Calculated properties

Task: estimate the DD-r2SCAN result for the B(C)–F(C) complex in 4H-carborundum (space group No. 186) (most stable configuration of each charge state) (remark: its two charges lie on unlike sites or axes; not checked against measurements).
Answer: transition level (+2/0) above Ev 1.58 eV, ∂(ε(+2/0) − E_VBM)/∂P -1 meV/GPa and pressure dependence of the (+2/0) level depth below EC, d(EC − ET)/dP 4 meV/GPa

Task: estimate the DD-RSH-CAM result for Ti on Ga's site in α-Ga2O3 (space group R-3c) (remark: less sure for a partly filled d or f shell; the host's gap may be too wide; this method missed its lab check).
Answer: donor level (+1/0) above Ev 4.52 eV and donor level (+1/0) below Ec 1.38 eV

Q: What does r2SCAN give for the B(Si)–H(i) complex in β-trisilicon tetranitride (space group No. 176) (net magnetization 1 μB (q = -1), 0 μB (q = -2), metastable geometry for q = -1) (remark: it has rearranged away from the named sites; one charge is never the lowest (negative U); the pair isn't bound at some charges; this method missed its lab check)?
A: The double acceptor level (-1/-2) above Ev is 1.59 eV and the double acceptor level (-1/-2) below Ec is 3.40 eV.

Q: What does HSE06 give for the C(N)–V(B) complex in boron nitride (space group No. 216) (most stable configuration of each charge state) (remark: not checked against measurements)?
A: The double acceptor level (-1/-2) above Ev is 2.72 eV, the ∂(ε(-1/-2) − E_VBM)/∂P is 4 meV/GPa and the pressure dependence of the (-1/-2) level depth below EC, d(EC − ET)/dP is -1 meV/GPa.